Calculated properties

Compound; Space group; Case; Theory; Remark; Result
amorphous Al2O3 on monolayer MoS2; -; "Al atom (bonded to 3 O at 1.68 to 1.92 Å and 1 F at 1.77 Å; bonded to the added F; 2.5 Å into the amorphous Al2O3 from the interface) at an O dangling bond (backed by two Al) with F in place of the O (charge 0; 2.0 Å into the amorphous Al2O3 from the interface) in a stack"; PBEsol ΔSCF on HSE06+D3(BJ) geometries; "atoms' shifts narrowly missed their lab check; one small model of the interface; the frozen core made Al's shifts 12% off in test molecules"; "Al 2p core-level shift relative to the same atom in the defect-free structure 0.28 eV; initial-state part of the defect-induced Al 2p BE shift (same atom, with vs. without the defect) 0.21 eV; final-state relaxation contribution to the Al 2p BE shift vs. the same atom with no defect 0.07 eV"
amorphous Al2O3 film on amorphous InGa3Zn2O8; -; "Al atom (bonded to 5 O at 1.76 to 2.04 Å; 2.2 Å from the defect's centre; 2.5 Å into the amorphous Al2O3 from the interface) at an O vacancy (charge +2; 1.9 Å into the amorphous Al2O3 from the interface) in a stack"; HSE06 ΔSCF; "atoms' shifts narrowly missed their lab check; one small model of the interface; the frozen core made Al's shifts 12% off in test molecules"; Al 2p chemical shift from the average binding energy in the bulk-like region of the amorphous Al2O3 in the absence of the defect 1.45 eV
ZrSiO4; I41/amd; Al on Si's site next to interstitial H, charge 0, atom: Al with 4 O at 1.70 to 1.80 Å, part of the defect; PBEsol ΔSCF on r²SCAN geometries; such values missed their lab check, which had only other elements; Al 2p BE shift referenced to the aluminum-on-silicon defect with charge -1 0.75 eV
cubic yttrium oxide; -; Al-Zr pair (Al_Y–Zr_Y), charge +1, on the Y site with 6 O at 2.28 Å and the Y site with 6 O at 2.25 to 2.33 Å, atom: Al with 4 O at 1.81 to 1.91 Å, part of the defect; r²SCAN ΔSCF; such values missed their lab check, which had only other elements; "Al 2p BE shift referenced to the aluminum-on-yttrium defect with charge 0 0.41 eV; initial-state term of ΔEB(Al 2p) (reference: Al on the Y site, defect charge 0) 0.40 eV; final-state relaxation contribution to the Al 2p BE shift (reference: Al on the Y sublattice at charge 0) 0.01 eV"
Al2O3 layer on the 4H-SiC(0001) surface; -; "Al atom (bonded to 3 O at 1.81 to 1.90 Å, 1 C at 2.01 Å and 1 F at 2.15 Å; bonded to the added F; 1.0 Å into the amorphous Al2O3 from the interface at the C face (000-1) of 4H-SiC) at a C dangling bond (backed by three Si) with added F (charge 0; 0.4 Å into the 4H-SiC from the interface at the C face (000-1) of 4H-SiC) in a stack"; r²SCAN ΔSCF on HSE06 geometries; "atoms' shifts narrowly missed their lab check; one small model of the interface; includes a wider rearrangement of the stack; the frozen core made Al's shifts 12% off in test molecules"; Al 2p core-level shift relative to the same atom in the defect-free structure 0.31 eV
α-alumina; -; Hf-vacancy pair (Hf_Al–V_O), charge +1, atom: Al with 5 O at 1.84 to 1.99 Å, 1.9 Å from the defect; r²SCAN ΔSCF; such values missed their lab check, which had only other elements; "Al 2p core-level binding energy shift from the defect-free crystal -0.28 eV; initial-state component of the aluminum 2p XPS chemical shift, referenced to the defect-free host 0.28 eV; ΔEB(Al 2p) due to final-state effects (vs. the pristine host) -0.56 eV"
Ti3AlC(001)/a-HfO2/Ti3AlC(001) MIM structure; -; "Al atom (bonded to 1 O at 1.90 Å and 7 Ti at 2.61 to 3.11 Å; 3.2 Å from the defect's centre; in the electrode's outer plane) at Al on Hf's site (2.9 Å into the amorphous HfO2 from the electrode's outer plane) in a stack"; PBEsol ΔSCF on r²SCAN geometries; "atoms' shifts narrowly missed their lab check; one small model of the interface; includes a wider rearrangement of the stack; the stack's own moments are left out; the frozen core made Al's shifts 12% off in test molecules"; "ΔBE of Al 2p (reference: mean line inside the electrode, defect absent) 0.33 eV; Al 2p ΔBE (initial-state part, ref. mean BE inside the electrode without the defect) 0.26 eV; final-state contribution to the Al 2p core-level shift relative to the mean line inside the electrode without the defect 0.07 eV"
amorphous Al2O3 on amorphous InGaZn4O7; -; "Al atom (bonded to 3 O at 1.72 to 1.82 Å and 1 N at 1.90 Å; bonded to the added N; 0.6 Å into the amorphous InGaZn4O7 from the interface) at an O vacancy with added N (charge -1; 0.9 Å into the amorphous InGaZn4O7 from the interface) in a stack"; r²SCAN ΔSCF on HSE06 geometries; "atoms' shifts narrowly missed their lab check; one small model of the interface; the frozen core made Al's shifts 12% off in test molecules; includes this model's interface dipole"; Al 2p chemical shift from the average binding energy in the bulk-like region of the amorphous Al2O3 in the absence of the defect -1.20 eV
alpha-quartz silica; P3221, no. 154; Al-Li pair (Al_Si–Li_i), charge 0, atom: Al with 4 O at 1.70 to 1.77 Å and 1 Li at 2.60 Å, part of the defect; r²SCAN ΔSCF; such values missed their lab check, which had only other elements; "Al 2p BE shift referenced to the aluminum-on-silicon defect with charge -1 1.35 eV; initial-state term of ΔEB(Al 2p) (reference: Al on the Si site, defect charge -1) 1.35 eV; final-state relaxation contribution to the Al 2p BE shift (reference: Al on the Si sublattice at charge -1) 0.00 eV"
amorphous Al2O3 on amorphous SiO2; -; "Al atom (bonded to 4 O at 1.68 to 1.82 Å; 2.3 Å from the defect's centre; 1.1 Å into the amorphous Al2O3 from the interface) at an O vacancy with added H (charge +3; 0.6 Å into the amorphous Al2O3 from the interface) in a stack"; PBEsol ΔSCF on HSE06 geometries; "atoms' shifts narrowly missed their lab check; one small model of the interface; includes a wider rearrangement of the stack; atoms move off their sites; the passivant doesn't stay bonded at the defect; the frozen core made Al's shifts 12% off in test molecules"; "Al 2p core-level shift relative to the same atom in the defect-free structure 1.97 eV; initial-state part of the defect-induced Al 2p BE shift (same atom, with vs. without the defect) 1.94 eV; final-state relaxation contribution to the Al 2p BE shift vs. the same atom with no defect 0.03 eV"
amorphous Al2O3 on amorphous In3GaZn2O8; -; "Al atom (bonded to 1 F at 1.73 Å and 3 O at 1.77 to 1.80 Å; bonded to the added F; 1.3 Å into the amorphous Al2O3 from the interface) at an O vacancy with added H and F (charge +2; 1.5 Å into the amorphous Al2O3 from the interface) in a stack"; PBEsol ΔSCF on HSE06 geometries; "atoms' shifts narrowly missed their lab check; one small model of the interface; includes a wider rearrangement of the stack; the frozen core made Al's shifts 12% off in test molecules"; "Al 2p chemical shift from the average binding energy in the bulk-like region of the amorphous Al2O3 in the absence of the defect 1.10 eV; initial-state contribution to the Al 2p core-level shift relative to the mean line position inside defect-free amorphous Al2O3 1.02 eV; Al 2p CLS, screening part (ref. mean line inside defect-free a-Al2O3) 0.08 eV"
Al2O3 on Ge(001); -; "Al atom (bonded to 5 O at 1.76 to 2.08 Å; 3.6 Å from the defect's centre; 4.5 Å into the amorphous Al2O3 from the interface) at an O vacancy (charge +2; 3.5 Å into the amorphous Al2O3 from the interface) in a stack"; HSE06 ΔSCF; "atoms' shifts narrowly missed their lab check; one small model of the interface; includes a wider rearrangement of the stack; the frozen core made Al's shifts 12% off in test molecules"; Al 2p core-level shift relative to the same atom in the defect-free structure 1.79 eV
rutile titanium dioxide; P42/mnm, no. 136; Al-F pair (Al_Ti–F_O), charge 0, atom: Al with 5 O at 1.87 to 1.94 Å and 1 F at 1.91 Å, part of the defect; PBEsol ΔSCF on r²SCAN geometries; such values missed their lab check, which had only other elements; Al 2p BE shift referenced to the aluminum-on-titanium defect with charge -1 0.21 eV
Mo(110)–amorphous Al2O3–Mo(110) junction with O added at an areal density of 6.2 nm⁻²; -; "Al atom (bonded to 4 O at 1.79 to 2.08 Å; 1.9 Å from the defect's centre; 2.9 Å into the amorphous Al2O3 from the electrode's outer plane) at an O vacancy (3.7 Å into the amorphous Al2O3 from the electrode's outer plane) in a stack"; r²SCAN ΔSCF; "atoms' shifts narrowly missed their lab check; one small model of the interface; the stack has a lower, rebuilt form; a final state screened by an electron from the metal, up to 1 eV under the poorly screened one; the shift's zero is unsure by a few tenths of an eV; the frozen core made Al's shifts 12% off in test molecules"; Al 2p binding energy shift with respect to the average in defect-free amorphous Al2O3 at 3–5.5 Å from the metal -0.31 eV
amorphous HfO2 film on amorphous Al2O3; -; "Al atom (bonded to 5 O at 1.74 to 2.03 Å; 3.1 Å from the defect's centre; 0.9 Å into the amorphous Al2O3 from the interface) at an O vacancy with added H (charge +1; 0.5 Å into the amorphous HfO2 from the interface) in a stack"; PBEsol ΔSCF on HSE06 geometries; "atoms' shifts narrowly missed their lab check; one small model of the interface; includes a wider rearrangement of the stack; atoms move off their sites; the frozen core made Al's shifts 12% off in test molecules"; "Al 2p chemical shift from the average binding energy in the bulk-like region of the amorphous Al2O3 in the absence of the defect -0.26 eV; initial-state contribution to the Al 2p core-level shift relative to the mean line position inside defect-free amorphous Al2O3 -0.04 eV; Al 2p CLS, screening part (ref. mean line inside defect-free a-Al2O3) -0.22 eV"
4H-silicon carbide; P63mc, no. 186; Al-O pair (Al_Si–O_C), 4H polytype, charge -1, on the Si site with 4 C at 1.88 to 1.89 Å and the C site with 4 Si at 1.88 to 1.90 Å, atom: Al with 1 O at 1.91 Å and 3 C at 1.97 to 2.02 Å, part of the defect; PBEsol ΔSCF on r²SCAN geometries; such values missed their lab check, which had only other elements; Al 2p BE shift referenced to the aluminum-on-silicon defect with charge -1 0.70 eV